First-principles data

Q: What does r2SCAN give for Ag (space group Fm-3m) (under [100] uniaxial tensile stress) (remark: past the first instability in r2SCAN)?
A: The separation of the neighboring silver atoms pulled apart most under tensile loading to 42.5% strain is 3.494 Å.